Computed values

With DFT-r2SCAN, we obtain for cubic GeRu2Ti [Fm-3m] a density of 9.73 g/cm³, an energy above competing phases of -209 meV/atom and a cohesive energy of 6.04 eV/atom.

With r²SCAN+rVV10, we obtain for CuAu-ordered GaAs0.5P0.5 a volume of 21.2 Å³/atom.

Calculations on 10 µm of 2H-AlGa3N4, doped to 1e16 cm⁻³ with PBE bands corrected to HSE06 with PBE electron-phonon scattering, in energy-diffusion and device equations yield a breakdown voltage of 1920 V and a peak field at breakdown of 2.93 MV/cm.

With DFT-HSE06, we obtain for orthorhombic Cu3PS2Se2 [Pmn21] a calculated band gap of 1.59 eV.

Calculations on tetragonal bismuth oxide iodide [P4/nmm] with r²SCAN+D4 yield a calculated band gap of 1.92 eV. Experiment gives BiOI (P4/nmm) a band gap of 1.89 eV (matlockite (PbFCl type), single crystal, indirect).

Calculations on cubic trisodium oxybromide (Na3OBr) [Pm-3m] with DFT-r2SCAN yield a density of 2.93 g/cm³, an energy above competing phases of -6 meV/atom and a cohesive energy of 3.04 eV/atom.

With DFT-r2SCAN, we obtain for cubic B2Bi2O12Si3 [I213] a volume of 14.0 Å³/atom.

Calculations on N-doped Cu2O (10^15 cm⁻³) grown at 900 °C with an anion share of 0 with VASP (PBEsol with hybrid band edges) yield a log10 of the holes per cm³ of 16.42 and a log10 of the compensating charge per cm³ of 18.88.